{"formula": "gamma-GaSe", "sg": "R3m", "case": "+3% biaxial strain in the (0001) plane", "measured": "unstrained GaSe (phase not stated): density = 5.03 g/cm³ (298 K); unstrained GaSe (γ (3R), R3m): a = 3.755, c = 23.91 Å", "xc": "PBE+D3(BJ)", "lattice parameter a [angstrom]": 3.886, "c [angstrom]": 23.29, "ρ [g/cm^3]": 4.862, "mean nearest-neighbour distance [angstrom]": 2.480, "d_min(Ga–first shell) [angstrom]": 2.450, "longest Ga bond length in the first coordination shell [angstrom]": 2.510}